{"formula": "amorphous InGaZnO_x (In/Ga/Zn molar ratio 3/2/1)", "case": "O atom (bonded to 1 In and 2 Zn; 3.24 Å from the defect) at an O vacancy (charge +2; the missing O was bonded to 1 In, 1 Ga and 2 Zn; nearest metals Ga at 2.3 Å, Zn at 2.3 Å, Zn at 2.5 Å, In at 2.6 Å and Zn at 3.1 Å)", "xc": "LAK on r2SCAN geometries", "remark": "such values missed their lab check; a learned potential made the glass", "¹⁷O quadrupole coupling constant (C_Q) [MHz]": 6.44}
{"formula": "ruthenium aluminide", "sg": "Pm3̄m, cubic", "case": "Bi dissolved, rich limits set by the pure elements or spontaneous vacancies, ignoring other compounds", "xc": "optB86b-vdW on r2SCAN geometries", "remark": "the same calculation in r2SCAN missed its lab check; may not be converged with the cell's size; this route is in doubt", "equilibrium activation energy for diffusion by the Ru vacancy mechanism, relative to its most stable site (Ru-rich limit) [eV]": 4.82, "activation energy for Ru-vacancy-mediated diffusion at equilibrium under Al-rich conditions, referenced to the most stable site [eV]": 2.53}
{"formula": "single V atom on freestanding 1H-WSe₂ monolayer with two adjacent Se vacancies in the top Se layer", "xc": "rev-vdW-DF2 on r2SCAN+rVV10 geometries", "remark": "not checked against measurements", "top-to-bottom penetration barrier (Eb) from the as-landed adsorbed state [eV]": 2.64, "activation energy for passing through the sheet from below, starting from the landing site [eV]": 0.20}
{"formula": "beta-gallium oxide", "sg": "C2/m, monoclinic", "case": "oxygen monovacancy neighboring calcium substituting for gallium (V_{O}–Ca_{Ga}), on the O site with 3 Ga neighbours at a mean 1.91 Å and the Ga site with 6 O neighbours at a mean 2.00 Å, net spin 0 μB at charge +1 and 1 μB at charge 0", "xc": "HSE06", "remark": "one charge is never the lowest (negative U); one vibration describes it poorly; from an extrapolated curve; such values missed their lab check", "Huang-Rhys parameter for charge state 0, from the relaxed geometry of charge state +1": 88}
{"formula": "GaN (P63mc) with Zr on 6.25% of the Ga sites (2.7×10²¹ cm⁻³)", "case": "periodic array of neutral dopants, at the undoped r2SCAN lattice, no spin-orbit coupling", "xc": "LAK on r2SCAN geometries", "remark": "not checked against measurements; dopant states pin the Fermi level, so the carrier count is an estimate", "average energy of the next-to-lowest minority-spin Zr d band within the conduction band, from the valence band edge [eV]": 5.07, "lower band edge of the second-lowest Zr d minority-spin level in the CB above the VB edge [eV]": 4.51, "top of the second-lowest minority-spin Zr d state within the conduction band, measured from the VBM [eV]": 5.94, "filling of the second minority-spin Zr d level counted up from the lowest, in the conduction band [%]": 0.0, "share of the second-lowest minority-spin Zr d level in the conduction band residing on Zr [%]": 50}
{"formula": "nickel monoaluminide", "sg": "Pm3̄m, cubic", "case": "V_Al–I complex, I next to 8 Ni and 6 Al, including the vacancy's formation, I taken from HI with release of H2, removed Al referred to the pure element", "xc": "PBEsol on rescaled r2SCAN geometries", "remark": "not checked against measurements", "heat of solution without zero-point correction [eV]": 4.39, "energy of dissolution (r2SCAN ZPVE included) [eV]": 4.40}
{"formula": "amorphous In-Ga oxide (In:Ga = 1:1)", "case": "H atom (of a hydroxyl; nearest O at 0.987 and 1.76 Å; its O has Ga at 1.92 Å (which has 4 O), In at 2.15 Å (4 O)) at an O vacancy holding two H (charge +2; as one H on metal and a hydroxyl; the missing O was bonded to 3 In and 1 Ga; nearest metals In at 2.0 Å, In at 2.2 Å, Ga at 2.4 Å, In at 2.8 Å and In at 3.8 Å)", "xc": "HSE06 on r2SCAN geometries", "remark": "such values missed their lab check, which had only other elements; a learned potential made the glass", "²H quadrupolar coupling constant (C_Q) [MHz]": 0.222, "asymmetry parameter of the nuclear quadrupole interaction": 0.11}
{"formula": "SiH₄* → SiH₃* + H* step on Ni/Si-terminated NiSi(111) carrying 0.6 preadsorbed 1,4-diisopropyl-1,4-diazabutadiene (iPr-dad) ligands per nm²", "case": "1.54 nm² cell, iPr-dad: 1,4-diisopropyl-1,4-diazabutadiene", "xc": "r2SCAN+rVV10//rev-vdW-DF2", "remark": "the same calculation in rev-vdW-DF2 missed its lab check on clean surfaces' barriers; the clean surface's cell may differ in width; the clean surface's value is doubtful; it binds differently on the clean surface; the top lies below the separated reactants or products", "coverage-induced shift of the transition-state energy from its clean-surface value, both relative to the gas phase [eV]": -0.17}
{"formula": "monoclinic hafnium oxide", "sg": "P2₁/c, monoclinic", "case": "titanium substituting for hafnium neighboring carbon substituting for oxygen (Ti_{Hf}–C_{O}), charge -2, on the O site with 4 Hf at 2.14 to 2.25 Å", "xc": "r2SCAN", "remark": "such values missed their lab check", "initial-state O 1s core-level binding energy shift relative to the pristine crystal for an atom 3.2 Å from the defect center (higher value of 2 inequivalent site types at that distance) [eV]": -0.37, "initial-state O 1s ΔBE referenced to the defect-free host (1 atom, distance to defect center 3.4 Å, algebraic minimum over 2 nonequivalent sites at that distance) [eV]": -0.53, "initial-state O 1s core-level binding energy shift relative to the pristine crystal for an atom 3.4 Å from the defect center (higher value of 2 inequivalent site types at that distance) [eV]": -0.43, "O 1s XPS binding energy shift from the pristine host (initial-state approximation, one atom 3.5 Å away from the defect center) [eV]": -0.43, "O 1s XPS binding energy shift from the pristine host (initial-state approximation, one atom 3.7 Å away from the defect center) [eV]": -0.43}
{"formula": "pristine (111) facet of Ag", "case": "ordered monolayer of the carboxylic acid C11H5F17O2 (R-COOH → RCOO* + ½ H2, R = 1H,1H,2H,2H-perfluorodecyl), 3.47 molecules per nm², 1 per cell", "xc": "r2SCAN+rVV10 on rev-vdW-DF2 geometries", "remark": "not checked against measurements", "per-molecule reaction energy ΔEr (from the uncoated surface and gaseous reactant, ΔEr < 0 favorable) [eV]": -1.33, "work function of the bare surface [eV]": 4.51}
{"formula": "ordered Hf₀.₅Zr₀.₅O₂", "sg": "Pc, monoclinic", "case": "platinum substituting for hafnium (Pt_{Hf}), polar orthorhombic phase, Hf and Zr in alternate (001) planes, charge -3, spin 1/2, about C1 symmetry, nucleus: Zr with 7 O at 2.02 to 2.33 Å and 1 Pt at 2.77 Å, 2.77 Å from the atom with the most spin", "xc": "HSE06", "remark": "not checked against measurements; this charge is never the stable one", "e²qQ/h (⁹¹Zr) [MHz]": -34.7, "nuclear quadrupole coupling asymmetry η": 0.39}
{"formula": "*CH₃CH₂I → *C₂H₅ + *I on Mo(110) predosed with chlorine to 8.9 atoms nm⁻²", "case": "1.12 nm² cell", "xc": "r2SCAN+rVV10//rev-vdW-DF2", "remark": "the same calculation in rev-vdW-DF2 missed its lab check on clean surfaces' barriers; the barrier may be too high, as the path starts above the reactants' lowest state; the saddle is mainly another motion than the bond's breaking", "activation energy (Ea) relative to the adsorbed reactant state [eV]": 1.27, "transition-state energy referenced to the vapour-phase reactant [eV]": 0.90}
{"formula": "α-cristobalite SiO₂(101) surface with 4.9 single silanol groups per nm²", "case": "C atom (in C10H28GeO2SbSi2; bonded to 3 H and C; one of 2 alike) of the adsorbed product of the step O-Ge(OEt)3* + Sb(SiMe3)3 → O-Ge(OEt)2(Sb(SiMe3)2)* + SiMe3(OEt) (earlier: Ge(OEt)4 binds at O-H and loses OEt as EtOH), coverage 0.61 per nm²", "xc": "HSE06 ΔSCF on r2SCAN+rVV10 geometries", "remark": "not checked against measurements; the product may have lower forms; less sure, as electrons probably drifted into a level that the hole pulls down", "core-level C 1s binding-energy shift (relative to C bonded to 3 H and C in gaseous Ge(OEt)4) [eV]": -0.13}
{"formula": "S in-diffusion saddle point for the mixed Al–Rh termination of RhAl(110)", "case": "1.3 S atoms/nm², between its most stable site on the surface and that 2.15 to 4.3 Å deep", "xc": "rev-vdW-DF2", "remark": "the saddle leads to a state with a displaced host atom", "Δr_max (host atoms) [Å]": 0.99, "host deformation energy [eV]": 4.39}
{"formula": "CH₃CH₂I(ads) → CH₃CHI(ads) + H(ads) on acetylacetonate-covered Rh(111) (1.9 ligands/nm²)", "case": "1.57 nm² cell, acac: acetylacetonate", "xc": "RPBE//rev-vdW-DF2", "reverse activation barrier from the separately adsorbed products [eV]": 0.76}
{"formula": "the aqueous oxidation of the Si-P bond of Si(OH)3-PH2 (a cluster model of phosphorus-doped silicon) by H2O2", "case": "3 further explicit waters, etchant at 1 mol/L, multistep oxidation", "xc": "DLPNO-CCSD(T)/CBS//B3LYP-D4 plus ωB97M-V/SMD solvation", "remark": "this method missed its lab check; a lower path may exist", "Δ‡G at 25 °C (greatest increase from the reactants or any preceding local minimum) [kJ mol⁻¹]": 108.5, "log10 of the per-bond transition state theory rate in s⁻¹ at 25 °C in 1 M etchant": -6.2}
{"formula": "dissociation of adsorbed CH₃NC(CH₂)NCH₂ into adsorbed CH₃NC(CH₂)N and CH₂ on the (101) surface of θ-CuAl₂, Al/Cu-terminated", "xc": "harmonic transition-state theory on rev-vdW-DF2", "remark": "this method missed its lab check on barriers", "log10 k_fwd (s⁻¹) at 200 °C": 0.5, "log10 k_fwd (s⁻¹) at 300 °C": 2.8, "log10 k_fwd (s⁻¹) at 400 °C": 4.5}
{"formula": "single Co adatom on Cu(111) with In in a quarter of its top layer", "xc": "transition-state theory on PBEsol with r2SCAN+rVV10's prefactor", "remark": "not checked against measurements; the added element's arrangement is assumed; the prefactor is assumed, and may be tenfold off", "surface exchange rate per path for the adatom at 25 °C [s⁻¹]": 0.0091, "surface exchange rate per path for the adatom at 100 °C [s⁻¹]": 7.6, "surface exchange rate per path for the adatom at 250 °C [s⁻¹]": 16000}
{"formula": "isolated Co atom adsorbed on Ru(0001) covered by two pseudomorphic Al overlayers", "xc": "transition-state theory on r2SCAN+rVV10", "remark": "not checked against measurements; the adatom is metastable, as it's lower once it enters or rearranges the surface; the added element's arrangement is assumed; only a scale, as the barrier is under 3 kT", "rate constant k_hop(400 °C) per path, easiest direction [s⁻¹]": 2e+11}
{"formula": "GaAs(100)-(2×2), ending in As dimers with one H each", "case": "etch step *Ga + *AsH + HF(g) + H2O(g) → *Ga-F + *AsH-H + H2O(g) (HF splitting its H-F bond over Ga and AsH, with H2O as the proton's relay), 1.28 nm² cell", "xc": "rev-vdW-DF2//r2SCAN+rVV10", "remark": "not checked against measurements", "combined adsorption energy of the two reactant molecules before reaction (negative = exothermic) [eV]": -0.83, "net reaction energy including product desorption, relative to the separated reactants [eV]": -0.27, "energy of reaction from the isolated reactants to the adsorbed products, without desorption [eV]": -0.33, "desorption energy of the volatile product [eV]": 0.06}
{"formula": "second transition state in the aqueous cleavage of the Si-Si bond of Si(SiH₃)(OH)₂-SiH₃ (a cluster model of silicon) by HF₂⁻", "case": "4 further explicit waters, etchant at 1 mol/L, associative path; at this point: 2 H transfers", "xc": "B3LYP-D4/C-PCM", "Si–Si distance to the leaving group [Å]": 2.358, "absolute value of the imaginary frequency [cm-1]": 875}
{"formula": "MgZnSe2", "sg": "P-4m2", "case": "Sb on Se's site, an ordered alloy, in the growth that favours it most, with chemical potentials relative to the elements of 0 eV for Sb and -1.54 eV for Se", "xc": "r2SCAN+rVV10 with HSE06 band edges", "remark": "not checked against measurements", "defect formation energy of the +2 charge state for EF at the valence band edge [eV]": 0.65, "defect formation energy of the +1 charge state for EF at the valence band edge [eV]": 0.98, "defect formation energy of the 0 charge state for EF at the valence band edge [eV]": 1.60, "defect formation energy of the -1 charge state for EF at the valence band edge [eV]": 3.21, "E_form (EF at midgap) [eV]": 1.60}
{"formula": "shorted FeCAP made of (001)-oriented Pca21 ZrO₂ and Mo(110) electrodes", "case": "8 cation planes thick, bcc Mo strained to fit the film, abrupt single-domain model, polarization counted from cubic fluorite, with 1/2 O added for each outermost cation at its top interface, polarized toward the top interface", "xc": "PBEsol on r2SCAN+rVV10 geometries", "remark": "not checked against measurements; includes any change in the interface's reconstruction", "formation energy of the O-rich interface from the stoichiometric one, referenced to O₂ at 0 K without correction [eV per O added]": -4.17}
{"formula": "gold", "sg": "Fm3̄m, cubic", "case": "copper diffusing by the vacancy mechanism, on Au's site, paired with a vacancy of Au", "xc": "r2SCAN", "net atomic charge of Cu from Bader analysis, lowest-energy state [e]": 0.44, "magnetic moment of Cu in the lowest-energy state [Bohr magnetons]": 0, "ground-state relaxation volume [Å^3]": -11.9, "minimum Cu-Au distance in the ground state [Å]": 2.84}